compound; space group; system; method; result; experiment
ordered Na2.5Li0.5As; Pmmn; -; DFT (PBE); "crystal density 2.37 g/cc; energy relative to competing phases 11 meV atom⁻¹; E_coh 2.08 eV/atom"; -
Lu2MnO4; Fd-3m; -; r2SCAN+U; "crystal density 7.98 g/cc; energy relative to competing phases 77 meV atom⁻¹"; -
Sb4Te3; R-3m; -; r2SCAN+rVV10; "crystal density 6.41 g/cc; energy relative to competing phases 1 meV atom⁻¹; E_coh 2.76 eV/atom; Fermi-level density of states 0.04 per eV per atom"; -
Cs2BaXeO6; Fm-3m; -; r2SCAN meta-GGA; "crystal density 5.72 g/cc; E_coh 3.01 eV/atom"; -
Na5Pu3O12; R-3; -; r2SCAN meta-GGA; "crystal density 6.23 g/cc; energy relative to competing phases 15 meV atom⁻¹; E_coh 4.88 eV/atom"; -
RhNbO4; C2/m; treated as non-magnetic; r2SCAN meta-GGA; "crystal density 6.48 g/cc; E_coh 5.91 eV/atom"; -
Ta6CoGe2; I422; -; DFT (PBE); "crystal density 14.37 g/cc; energy relative to competing phases 21 meV atom⁻¹; E_coh 7.14 eV/atom; Fermi-level density of states 0.81 per eV per atom"; -
MoReFeB2; Cmmm; -; r2SCAN meta-GGA; "crystal density 11.55 g/cc; E_coh 6.39 eV/atom; Fermi-level density of states 0.372 per eV per atom"; -
Ba4Mg2Fe2O11; Amm2; -; r2SCAN meta-GGA; "crystal density 5.83 g/cc; energy relative to competing phases 36 meV atom⁻¹; E_coh 5.16 eV/atom"; -
Mg2PoTe; P-6m2; -; r2SCAN+rVV10; "crystal density 5.88 g/cc; energy relative to competing phases 25 meV atom⁻¹; E_coh 3.00 eV/atom"; -
paraelectric antimony sulfide iodide; Pnma; -; r2SCAN+rVV10; "crystal density 5.17 g/cc; energy relative to competing phases -39 meV atom⁻¹; E_coh 2.82 eV/atom"; density = 5.33 g/cm³ (308 K, X-ray)
CdIrTe2Cl; Pca21; -; r2SCAN+rVV10; "crystal density 8.32 g/cc; E_coh 3.65 eV/atom"; -
TaVRu2; P4/mmm; -; DFT (PBE); "crystal density 12.19 g/cc; energy relative to competing phases -15 meV atom⁻¹; E_coh 7.04 eV/atom; Fermi-level density of states 0.98 per eV per atom"; -
MnCo3Ge2; Immm; -; r2SCAN meta-GGA; "crystal density 8.92 g/cc; energy relative to competing phases 49 meV atom⁻¹; E_coh 4.36 eV/atom; Fermi-level density of states 0.28 per eV per atom"; -
NiTaTe2; Pmna; -; r2SCAN+rVV10; "crystal density 9.07 g/cc; energy relative to competing phases -4 meV atom⁻¹; E_coh 4.98 eV/atom; Fermi-level density of states 0.41 per eV per atom"; -
manganese selenite; Pnma; -; r2SCAN+rVV10; "crystal density 4.99 g/cc; energy relative to competing phases 109 meV atom⁻¹; E_coh 4.33 eV/atom"; -
cerium fluorosulfide; P4/nmm; -; DFT (PBE); "crystal density 5.73 g/cc; energy relative to competing phases -27 meV atom⁻¹; E_coh 5.79 eV/atom; Fermi-level density of states 0.93 per eV per atom"; density = 5.67 g/cm³ (tetragonal PbFCl type, X-ray density)
Na3AlAs2; Ibam; treated as non-magnetic; DFT (PBE); "crystal density 2.74 g/cc; E_coh 2.62 eV/atom"; Na3AlAs2 (orthorhombic, Ibam): density = 2.8 g/cm³ (calculated from lattice parameters, X-ray)
K2Lu5Au3O10; R3m; -; r2SCAN+rVV10; "crystal density 9.29 g/cc; energy relative to competing phases 69 meV atom⁻¹; E_coh 5.93 eV/atom"; -
NpPd2Sb2; I4/mmm; -; DFT (PBE); "crystal density 10.20 g/cc; energy relative to competing phases 100 meV atom⁻¹; E_coh 3.96 eV/atom; Fermi-level density of states 0.71 per eV per atom"; -
Ta3VTe2; P4mm; no spin; r2SCAN+rVV10; "crystal density 11.29 g/cc; E_coh 6.03 eV/atom; Fermi-level density of states 0.739 per eV per atom"; -
FeTiF8; Cmmm; -; r2SCAN+U+rVV10; crystal density 3.46 g/cc; -
CsCo4S4I; Cmmm; -; r2SCAN meta-GGA; "crystal density 4.57 g/cc; E_coh 3.89 eV/atom; Fermi-level density of states 0.411 per eV per atom"; -
Cu2HgGeS4; Pc; -; r2SCAN meta-GGA; "crystal density 5.51 g/cc; energy relative to competing phases 11 meV atom⁻¹; E_coh 3.36 eV/atom"; Cu2HgGeS4 (stannite, I-42m): density = 5.53 g/cm³ (300 K, X-ray)